Simulation summary

Calculations on AlCu (C2/m, monoclinic) with PBE yield a minimum nearest-neighbour distance of 2.570 Å.
Calculations on GeSi2C2Sn (Cm, monoclinic) with PBEsol yield a minimum nearest-neighbour distance of 1.889 Å.
With PBE, we obtain for KAlF4(100) (I-4m2, tetragonal) (film thickness 7.3 Å) (remark: doubtful) a minimum nearest-neighbour distance of 1.690 Å.
Calculations on alpha-NaVO3 (C2/c) with PBEsol yield a minimum nearest-neighbour distance of 1.639 Å.
With PBE, we obtain for beta-Y2Si2O7 (C2/m) a minimum nearest-neighbour distance of 1.638 Å.
With PBE, we obtain for IrPtGeSi (P21/m) a minimum nearest-neighbour distance of 2.392 Å.
Calculations on PdNiSi2 (P21) with PBEsol yield a minimum nearest-neighbour distance of 2.396 Å.
With PBEsol, we obtain for GeSiO4 (P21) a minimum nearest-neighbour distance of 1.630 Å.